Computed values

At the TM level, MnS2 (space group R-3m) (using the TiS2 cell parameters) shows a net magnetic moment of 1.00 μB/atom.
At the DFT-PBEsol level, Au5Co (space group Cmmm) (↑↓↑↓ spin stacking of (110) planes) shows a net magnetic moment of 0.00 μB/atom.
According to DFT-HSE06, Mn2PtPdNi2 (space group P4/mmm) has a net magnetic moment of 1.81 μB/atom.
At the DFT (LDA) level, Cs2MnF5 (space group P4/mmm) (remark: not the ground state) shows a net magnetic moment of 0.50 μB/atom.
At the DFT-HSE06 level, Na2AlFeO4 (space group P2/m) shows a net magnetic moment of 0.00 μB/atom.
According to DFT (LDA), Cr2Te2BrI (space group Pmm2) (↑↓↑↓ spin stacking of (010) planes) has a net magnetic moment of 0.01 μB/atom.
At the DFT-PBEsol level, Mo6Co7 (space group R-3m) (at 4.5 GPa) shows a net magnetic moment of 0.13 μB/atom.
According to DFT-r2SCAN, Mn4CoPd15 (space group P4/mmm) has a net magnetic moment of 1.17 μB/atom.
At the DFT-HSE06 level, Ni7Ag2 (space group P-62m) (using the Ni7Cu2 cell parameters) shows a net magnetic moment of 0.63 μB/atom.
According to DFT-HSE06, Heusler CrNi2Al has a net magnetic moment of 1.26 μB/atom.
According to DFT-PBEsol, tetragonal SrRuO3 (space group I4/mcm) (external pressure of 4.5 GPa) has a net magnetic moment of 0.31 μB/atom. Experimentally, SrRuO3 (orthorhombic perovskite, Pnma) at ambient pressure has a saturation moment per atom of 0.28 μB.
At the DFT (LDA) level, RhSeSO8 (space group Cm) shows a net magnetic moment of 0.09 μB/atom.
According to LDA (VWN), Ca2Co3Cd (space group R-3m) (spins parallel) has a net magnetic moment of 0.54 μB/atom.
At the DFT-r2SCAN level, Co2Ni3Pd3 (space group P2/m) (under uniaxial strain of +2% in the [010] direction) shows a net magnetic moment of 0.89 μB/atom.
At the DFT-r2SCAN level, Ca4FeNi2C5 (space group C2/m) (+3% (001) biaxial strain, out-of-plane dimension fixed) (remark: not the ground state) shows a net magnetic moment of 0.22 μB/atom.
At the DFT-r2SCAN level, hexagonal close-packed Ni ((10-10) biaxial strain, ε = -2%) shows a net magnetic moment of 0.72 μB/atom. In experiments on unstrained Ni (fcc, Fm-3m), the saturation moment per atom is 0.61 μB (298 K).